Computed values

- GaIrCoMn (#216): r2SCAN 3d orbital population per Mn atom (occupied states) 5.6, centroid of the occupied Mn 3d PDOS (EF = 0) -2.97 eV, 3d orbital population per Co atom (occupied states) 7.8, centroid of the occupied Co 3d PDOS (EF = 0) -2.25 eV, 5d orbital population per Ir atom (occupied states) 8.1, centroid of the occupied Ir 5d PDOS (EF = 0) -3.40 eV
- Ti2MnS6 (#12): r²SCAN+rVV10 hole effective mass along a direction 25° from [101] 0.17 m_0, b-axis hole mass mh,b 0.26 m_0, hole effective mass along a direction 16° from [10−1] 6.8 m_0